Calculated properties

Formula; Case; Method; Remark; Result
ruthenium (0001) surface with an ordered (2×2) oxygen adlayer in hcp hollows at 1/4 monolayer coverage; inhibitor layer of butanethiol (bound by BuSH → C4H9S* + ½ H2), in-plane cell area 1.76 nm²; r2SCAN+rVV10; this method missed its lab check on layers' densities and losses; reaction energy per added molecule (from 0 to 0.6 per nm²) -2.21 eV
amorphous HfO2 with 6.7 OH per nm²; "reaction O-[C8H11O2Si]* + HfCp(NMe2)3 → O-Hf(C5H5)(NMe2)2* + [C8H11O2Si]NMe2* (HfCp(NMe2)3 = (cyclopentadienyl)tris(dimethylamido)hafnium) at a full inhibitor layer of trimethoxy(phenyl)silane (bound by SiPh(OMe)3 + H* → SiC8H11O2* + CH4O; 2.5 per nm²), less one molecule per cell,, 1.19 nm² cell, gas at 10 Pa"; transition-state theory on HSE06-D3(BJ)//r2SCAN+rVV10; "not checked against measurements; an unconfirmed saddle; one patch of a glass that a learned potential made; other bonds change too; the reference layer relaxed to a lower form; with estimated vibrations"; log10 of the rate constant of the reaction from the adsorbed state in s⁻¹ (250 °C) -11.6
bare W(110); "tris(tert-butoxy)(hydroxy)silane adsorbed on a full inhibitor layer of (dimethylamino)trimethylsilane (bound by SiMe3(NMe2) → SiC5H14N* + ½ H2; 2.0 per nm²), less one molecule per cell,, 1.48 nm² cell, gas at 10 Pa"; transition-state theory on r2SCAN+rVV10; "not checked against measurements; with estimated vibrations"; log10 of the equilibrium fractional coverage by the intact molecule, ignoring reactions (250 °C) -2.9
bare TiN(100) slab; "tricarbonyl(cycloheptatriene)molybdenum adsorbed on a full inhibitor layer of aniline (bound by aniline → C6H6N* + ½ H2; 4.5 per nm²), less one molecule per cell,, in-plane cell area 1.78 nm²"; r2SCAN+rVV10; its electronic state is in doubt; "shortest distance from the molecule's H to an inhibitor's C 2.51 Å; height of the precursor's Mo above the undisturbed layer's top heavy atom 2.0 Å; net Bader charge of the adsorbed molecule -0.04 e"